Calculated properties

Formula & Case & Theory & Remark & Result \\
\hline
surface-bound atomic silicon on aluminum (111) & silicon in the energetically favored site, area density 2.0 nm⁻² & rev-vdW-DF2 & - & lowest of three vibrational eigenfrequencies with only the Si atom free to move 173 cm⁻¹; median of the three silicon vibration frequencies in the rigid-lattice approximation 178 cm⁻¹; highest of the three Si normal-mode frequencies in a rigid host 275 cm⁻¹ \\
third activated complex formed as the HF2⁻ ion breaks the Si–N bond of Si(NHSiH3)2(NH2)-NHSiH3 (a cluster mimicking silicon nitride) in aqueous solution & 3 further explicit waters, etchant at 1 mol/L, associative path; at this point: H transfer & B3LYP-D4/C-PCM & - & Si–N(leaving group) distance 1.999 Å; imaginary frequency (absolute value) 663 cm⁻¹ \\
nitrogen substituting for oxygen in amorphous indium zinc oxide with In:Zn = 1:3 & O site originally coordinated by three Zn at 1.97, 1.99 and 2.06 Å and one In at 2.22 Å & HSE06 (relaxed in HSE06) & a learned potential made the glass; not checked against measurements, and a related check on crystals missed; one site in one model & E_CBM - E(+/0) 0.65 eV; E_CBM - E(0/−) 0.87 eV; E(+/−) - E_VBM 1.42 eV; E(+/0) - E_VBM 1.53 eV; E(0/−) - E_VBM 1.32 eV \\
CH3C(CH)NC adsorbed on the Ni/Si termination of NiSi(111) & - & r²SCAN+rVV10//rev-vdW-DF2 & the same calculation in rev-vdW-DF2 missed its lab check; the surface itself rearranges & reaction energy to form it from the gases CH4, NH3 and H2 5.15 eV \\
methylated a-SiO2 representing SiOCH, with surface densities of 2.8 nm⁻² for Si-CH3 and 1.4 nm⁻² for OH & reaction O-H* + HfCp(OMe)3 → O-Hf(C5H5)(OMe)2* + MeOH (HfCp(OMe)3 = (cyclopentadienyl)trimethoxohafnium), supercell area of 1.45 nm² & r²SCAN+rVV10 & one patch of a glass that a learned potential made; the slab may have a lower form & d_TS(H–O) of the bond formed in the reaction 1.23 Å; d_TS(Hf–O) of the bond formed in the reaction 2.36 Å; O–H separation at the saddle point for the bond that breaks 1.18 Å; Hf–O separation at the saddle point for the bond that breaks 2.11 Å; lower bound on the saddle-point imaginary frequency 610 cm⁻¹; zero-point energy correction to the transition-state energy relative to the separated reactants -0.02 eV \\
chlorine-terminated Si(110) surface & reaction SiH4(g) + Cl* → SiH3* + HCl(g) (exchange with a surface group; the two bonds swap partners) at a surface Si atom, surface supercell of 1.25 nm² & transition-state theory on r²SCAN+rVV10 & not checked against measurements; includes the strain of a crowded layer & log10 of the reaction rate per free site in s⁻¹ from the gas at 1 Torr and 400 °C -23.6; log10 of the reaction rate per free site in s⁻¹ from the gas at 1 Torr and 600 °C -17.5; log10 of the reaction rate per free site in s⁻¹ from the gas at 1 Torr and 800 °C -13.7; log10 of the reaction rate per free site in s⁻¹ from the gas at 1 Torr and 1000 °C -11.0 \\
H2S/Ta(110), clean surface & coverage 0.81 per nm², reacted: split into S (on Ta) and 2 × H (on Ta), 2 S-H bonds opened & vdW-DF2 & the same calculation in r2SCAN+rVV10 missed its lab check; other products may be lower & E_ads for reactive adsorption from the gas phase (negative if exothermic) -4.74 eV \\
gas-phase dissociative electron attachment e⁻ + S(OH)(OEt) → S(OH)⁻ + OEt & - & PBE0-D3(BJ)//ωB97X-D3(BJ) & not checked against measurements; a structure keeps a stray imaginary mode & 0 K thermochemical limit for the reaction 1.11 eV \\
Si0.75Ge0.25(001)-(2×1) with H background coverage around the reaction site, fully strained to Si (−1.0%) & reaction Si2H6(g) → SiH3* + SiH3* (dissociative adsorption) at the two atoms of one dimer (bare Si and bare Si), surface supercell of 2.36 nm² & r²SCAN+rVV10 & one random arrangement of the alloy & Si-Si distance at the transition state (a bond that the reaction forms, shorter of two) 2.56 Å; Si-Si distance at the transition state (a bond that the reaction forms, longer of two) 2.92 Å; TS bond length of the Si–Si bond that is cleaved 2.43 Å; minimum possible magnitude of the imaginary frequency at the saddle point 213 cm⁻¹ \\
the reaction CH2NCH* → CH2NC* + H* on Si-terminated NiSi2(111) & - & RPBE//rev-vdW-DF2 & not checked against measurements; the surface itself rearranges & energy change of the surface reaction, each species adsorbed on its own 0.25 eV \\
a 5-layer stack of BN in Ab Bc Ab Ca Ac stacking & sites lettered from the bottom, anions in capitals & optB86b-vdW & not checked against measurements & energy of the valence band top measured from the vacuum level above -6.009 eV; CB edge position vs. top vacuum level -1.871 eV \\
gaseous SiCl2(NiPr2) & name: dichloro(diisopropylamido)silicon & ωB97X-D3(BJ) & - & shortest center-to-ligand Si-Cl distance 2.063 Å; longest Si–Cl distance from the central atom to a ligand 2.077 Å; internuclear separation R(Si–N) 1.705 Å; θ_Cl-Si-Cl 106 °; smallest angle subtended at silicon by its chlorine and nitrogen neighbours 109 °; maximum Cl-Si-N angle 112 ° \\